Simulation summary

ordered Cd0.5Hg0.5Se (P-4m2, #115), under 8 GPa pressure by r²SCANh => calculated min. direct gap 0.812 eV
K3RbPd2O4 (Cm, #8) by r²SCAN => mean atomic volume 16.6 Å³ per atom